formula, symmetry, theory, result
monoclinic Na2Ga2S3Se, C2, HISS, aggregate shear-wave velocity VS 2.178 km s⁻¹; Debye temperature from elastic wave velocities 253.7 K
WMoPt2, P4/mmm, r2SCAN+SOC, DOS within ~0.2 eV of EF 0.739 states/eV per atom; average band velocity magnitude at EF 3.125 10⁵ m/s